{"formula": "Ag4PtSr", "sg": "P-6m2", "xc": "LDA", "density of states within about 0.2 eV of the Fermi level [states/eV per atom]": 0.297}
{"formula": "IrMo3Ta4", "sg": "Pmmm", "xc": "LDA", "density of states within about 0.2 eV of the Fermi level [states/eV per atom]": 0.561}
{"formula": "PbAgLu", "sg": "P6_3mc", "xc": "HSE06", "density of states within about 0.2 eV of the Fermi level [states/eV per atom]": 0.119}
{"formula": "NbHfO4", "sg": "I-4m2", "xc": "r²SCAN+rVV10", "density of states within about 0.2 eV of the Fermi level [states/eV per atom]": 0.841}
{"formula": "Au4Pd5", "sg": "C2/m", "xc": "r2SCAN", "density of states within about 0.2 eV of the Fermi level [states/eV per atom]": 0.944}
{"formula": "HfVCN", "sg": "R3m", "case": "-0.75% uniaxial strain along [1-100]", "xc": "r2SCAN", "density of states within about 0.2 eV of the Fermi level [states/eV per atom]": 0.435, "mean Fermi velocity [10⁵ m/s]": 4.106, "energy relative to the unstrained cell [meV/atom]": 0.856, "uniaxial stress, positive in tension [GPa]": -3.494}
{"formula": "InSc2S", "sg": "R3m", "case": "+2.25% shear strain between [0001] and [1-100]", "xc": "PBEsol", "density of states within about 0.2 eV of the Fermi level [states/eV per atom]": 0.546, "mean Fermi velocity [10⁵ m/s]": 3.599, "energy relative to the unstrained cell [meV/atom]": 1.768, "shear stress [GPa]": 1.256}
{"formula": "MoNi4", "sg": "I4/m", "xc": "r2SCAN", "density of states within about 0.2 eV of the Fermi level [states/eV per atom]": 0.983, "shear modulus (Hill average) [GPa]": 98.27, "Young's modulus (Hill average) [GPa]": 260.5, "elastic constant C11 [GPa]": 350.1, "elastic constant C12 [GPa]": 184.8, "elastic constant C13 [GPa]": 210.1, "experiment": "Ni0.8Mo0.2 (alloy, Fm-3m): Young's modulus = 189 GPa (film, electrodeposited, 29 wt% Mo, about 6 nm grains, nanoindentation)"}
{"formula": "Hf5RhIr4", "sg": "P4/mmm", "xc": "SCAN", "density of states within about 0.2 eV of the Fermi level [states/eV per atom]": 0.686}
{"formula": "MgGe12", "case": "atomically thin sheet", "xc": "PBEsol", "density of states within about 0.2 eV of the Fermi level [states/eV per atom]": 0.475}
{"formula": "Cu2Co", "sg": "I4/mmm", "xc": "WC", "density of states within about 0.2 eV of the Fermi level [states/eV per atom]": 0.829, "mean Fermi velocity [10⁵ m/s]": 3.517, "spin polarisation near the Fermi level [%]": -61.38, "largest spin moment on one atom [μB]": 1.663}
{"formula": "VMn2S4", "sg": "C2/m", "xc": "r2SCAN", "density of states within about 0.2 eV of the Fermi level [states/eV per atom]": 0.386, "spin polarisation near the Fermi level [%]": 99.97, "largest spin moment on one atom [μB]": 4.161}